- monoclinic ordered In$_2$Se$_{0.5}$S$_{2.5}$ (space group Cm): r2SCAN+D3(BJ) hole effective mass (harmonic mean over directions) 0.822 mₑ, maximum phonon frequency at Γ (simulation cell) 319.5 cm^-1, excess enthalpy over a mechanical mixture of Cm In$_2$S$_3$ and Cm In$_2$Se$_3$ 3.755 meV atom⁻¹
- hexagonal LaCuO$_2$ (space group P6$_3$/mmc): PBEsol (remark: doubtful: two programs disagree under PBEsol) hole effective mass (harmonic mean over directions) 1.968 mₑ
- tetragonal Rb$_2$ZnH$_4$ (space group I4/mmm): PBEsol (remark: doubtful) hole effective mass (harmonic mean over directions) 0.499 mₑ
- tetragonal Ba$_3$SrBr$_4$I$_4$ (space group I4mm): r2SCAN hole effective mass (harmonic mean over directions) 1.052 mₑ, maximum phonon frequency at Γ (simulation cell) 143.0 cm^-1, excess enthalpy over a mechanical mixture of P4/nmm BaBrI and P4/nmm SrBrI 3.512 meV atom⁻¹
- monoclinic CsMgAuSeS (space group C2/m): r2SCAN+D4 (remark: doubtful) hole effective mass (harmonic mean over directions) 0.541 mₑ
- AcZn2PAsN3 (space group Cm): EV93 (remark: doubtful) hole effective mass (harmonic mean over directions) 0.395 mₑ
- rhombohedral HgCd$_3$S$_2$Se$_2$ (space group R3m): r2SCAN hole effective mass (harmonic mean over directions) 0.189 mₑ
- monoclinic CaLaAgSe$_3$ (space group P2$_1$/m): LDA hole effective mass (harmonic mean over directions) 0.475 mₑ
- rhombohedral Cs$_3$AuC$_4$N$_4$ (space group R3c): vdW-DF3-opt2 (remark: doubtful) hole effective mass (harmonic mean over directions) 3.756 mₑ
- rhombohedral CdPb$_3$Se$_3$Te (space group R3m): LDA hole effective mass (harmonic mean over directions) 0.480 mₑ, G$_{VRH}$ 9.68 GPa, E$_{Hill}$ 26.20 GPa, single-crystal elastic constant C11 66.87 GPa, single-crystal elastic constant C12 52.45 GPa
- trigonal Sr$_2$CaTe$_3$ (space group P$\bar{3}$m1): r2SCAN hole effective mass (harmonic mean over directions) 0.371 mₑ, G$_{VRH}$ 23.47 GPa, E$_{Hill}$ 58.00 GPa, single-crystal elastic constant C11 65.74 GPa, single-crystal elastic constant C12 18.83 GPa
- tetragonal MgCdSi$_2$P$_4$ (space group I$\bar{4}$): LMBJ (remark: doubtful) hole effective mass (harmonic mean over directions) 0.445 mₑ